low-density non-crystalline InGaZnO₄ (mass density 5.53 g/cm³), In atom (bonded to 5 O at 2.09 to 2.19 Å), quenched structure 3, no defects
functional: HSE06 on r2SCAN geometries
remark: such values missed their lab check, which had only other elements; a learned potential made the glass
quadrupole coupling C_Q of ¹¹⁵In: -152 MHz